Calculated properties

## monoclinic Al2B4As3PSb2 [Cm]
GGA-PBEsol results
calculated Vickers hardness (empirical relation): 10.46 GPa
polycrystalline longitudinal elastic wave velocity vl: 6.394 km/s
transverse acoustic velocity vT in polycrystalline form: 3.852 km/s
θD from elastic constants: 486.8 K

## tetragonal SrAg2S2 [I41/amd], V(Sr) (q = 0), 30-atom cell
DD-r2SCANH results
remark: doubtful: the k-mesh, or the interpolation on it, may be too coarse
calculated energy gap between occupied and unoccupied states: 0.408 eV

## hexagonal Y5Sb3 [P63/mcm], As(Sb), 1 in 12
r²SCAN results
DOS within ~0.4 eV of EF: 0.713 states/eV per atom

## monoclinic RbGeBr2I [P21/m]
DD-r2SCANH results
calculated widest gap in the density of states around EF: 4.617 eV
calculated energy gap between occupied and unoccupied states: 4.617 eV